First-principles data

crystal & symmetry & functional & mean electron mass [electron masses] \\
\hline
K1 Li1 O1 & P4/nmm & TPSS & 0.50 \\
S2 Se1 Te1 Zn4 & I-4 & v2-sregTM & 0.15 \\